{"formula": "Bi2FeGaO6", "sg": "P1", "xc": "r2SCAN+U, at 300 K with vibrations", "atomic volume at room temperature with phonon contributions (r2SCAN+U) [A^3/atom]": 13.42}
{"formula": "Pr₂NiMnO₆ double perovskite", "xc": "r2SCAN+U, at 300 K with vibrations", "atomic volume at room temperature with phonon contributions (r2SCAN+U) [A^3/atom]": 11.68}
{"formula": "Cr2 O5 Ti1", "sg": "No. 63", "xc": "r2SCAN+U, at 300 K with vibrations", "atomic volume at room temperature with phonon contributions (r2SCAN+U) [A^3/atom]": 11.15}
{"formula": "spinel nickel orthogermanate", "xc": "r2SCAN+U, at 300 K with vibrations", "atomic volume at room temperature with phonon contributions (r2SCAN+U) [A^3/atom]": 10.09}
{"formula": "NiGeF6", "sg": "R-3", "xc": "r2SCAN+U, at 300 K with vibrations", "atomic volume at room temperature with phonon contributions (r2SCAN+U) [A^3/atom]": 11.78}
{"formula": "Ba1 O17 V10", "sg": "No. 15", "xc": "r2SCAN+U, at 300 K with vibrations", "atomic volume at room temperature with phonon contributions (r2SCAN+U) [A^3/atom]": 10.93}
{"formula": "Mg1 Ni4 O8", "sg": "No. 166", "xc": "r2SCAN+U, at 300 K with vibrations", "atomic volume at room temperature with phonon contributions (r2SCAN+U) [A^3/atom]": 10.50}
{"formula": "Ti3V2O9", "sg": "C2/c", "xc": "r2SCAN+U, at 300 K with vibrations", "atomic volume at room temperature with phonon contributions (r2SCAN+U) [A^3/atom]": 10.49}